Calculations on monoclinic Hf2TiPd2Ni2Sb4 (space group #6) (at 16 GPa) with DFT-HSE06 (remark: doubtful: the run may have ended in a false, metastable or unconverged electronic or spin state) yield a density of states within about 0.4 eV of the Fermi level of 0.233 states/eV per atom. Calculations on monoclinic Sc2CuAgO4 (space group #12) (at 3 GPa) with DFT-r2SCAN yield a lattice constant a of 24.29 Å, a lattice constant b of 3.194 Å, a lattice constant c of 5.516 Å, a density of 5.173 g/cm³, a mean distance to the nearest neighbour of 1.972 Å and a shortest distance from Cu to its first shell of neighbours of 1.852 Å. With SCAN, we obtain for chalcopyrite AgGaS2 (space group I-42d) (+3.6% biaxial strain in the (100) plane) an onset of strong absorption (10 per μm) of 2.733 eV, a reflectance at 589 nm of 22.90 %, a refractive index at 589 nm of 2.824, an extinction coefficient at 589 nm of 0.171, a refractive index at 193 nm of 2.464 and an extinction coefficient at 193 nm of 1.554. Experimentally, unstrained AgGaS2 (chalcopyrite, I-42d) has a refractive index of 2.4. Calculations on trigonal Hf2TiAl3C2 (space group #156) with RPA@PBEsol (remark: doubtful: it includes the strain energy of another functional's geometry) yield a formation energy of -0.10 eV/atom. With DFT-HSE06, we obtain for hexagonal Hf6CoSe2 (space group #189) (+1.6% uniaxial strain along [1-100]) a volume of 18.8 Å³/atom. With rev-vdW-DF2, we obtain for trigonal Ga7AlTe2Se6 (space group #156) (at 4 GPa) a volume of 23.8 Å³/atom. Calculations on tetragonal LuPtSi (space group #109) with DFT-PBEsol yield a calculated band gap of 0.00 eV. Calculations on tetragonal CdSnZn2Te4 (space group #82) with DFT (LDA) yield a volume of 31.7 Å³/atom.